Calculations on M'-type yttrium orthotantalate ((100) biaxial strain, ε = +1%) with PBEsol yield an orientationally averaged effective hole mass (harmonic average) of 1.855 m₀, a strain energy per atom of 1.852 meV per atom and a mean in-plane stress (negative in compression) of 2.643 GPa. Calculations on calcite-type SrCO3 in R-3c (-1.5% uniaxial strain along [1-100]) with PBEsol (remark: doubtful) yield an orientationally averaged effective hole mass (harmonic average) of 2.413 m₀. Calculations on Ge3Si3N8 in R-3m with PBEsol yield an orientationally averaged effective hole mass (harmonic average) of 0.824 m₀, an isotropic shear modulus μ (Hill approximation) of 205.4 GPa, a VRH-averaged elastic modulus E of 490.6 GPa, a stiffness matrix element C11 of 584.5 GPa and a stiffness matrix element C12 of 128.9 GPa. With PBEsol, we obtain for a freestanding sheet of ZrTiSnSe₆ (in-plane εxx = εyy = +2.4%) an orientationally averaged effective hole mass (harmonic average) of 0.288 m₀, a strain energy per atom of 10.51 meV per atom and a mean in-plane stress (σxx + σyy)/2 (negative in compression) of 1.678 N/m. With PBEsol, we obtain for Ge7Si9 in Pm (+1.2% biaxial strain in the (010) plane) an orientationally averaged effective hole mass (harmonic average) of 0.149 m₀, a strain energy per atom of 3.612 meV per atom and a mean in-plane stress (negative in compression) of 2.214 GPa. Calculations on a freestanding sheet of ordered InTe₀.₅Se₀.₅ (in-plane εxx = εyy = +2%) with LDA yield an orientationally averaged effective hole mass (harmonic average) of 0.662 m₀, a strain energy per atom of 4.590 meV per atom and a mean in-plane stress (σxx + σyy)/2 (negative in compression) of 0.625 N/m. With PBE, we obtain for Mg₂Cd₂SeTe₃ in Amm2 an orientationally averaged effective hole mass (harmonic average) of 0.282 m₀, an isotropic shear modulus μ (Hill approximation) of 13.37 GPa and a VRH-averaged elastic modulus E of 35.74 GPa. Calculations on Ti₃PtS₈ in R3̄m with GLLB-SC yield an orientationally averaged effective hole mass (harmonic average) of 0.393 m₀.